Calculated properties

[r2SCAN] Zr diffusion along the coincidence interface of Cu(111) with C-terminated 3C-SiC(-1-1-1), 13:9 coincidence cell, rotation angle 13.9°, SiC strained by -1.4% and -1.4% (remark: this method missed its lab check; an idealized interface): energy of the substitutional Zr above the most stable state of Zr there = 0.00 eV, energy of the pair of substitutional Zr and a vacancy on Cu sites above the most stable state of Zr there = 0.04 eV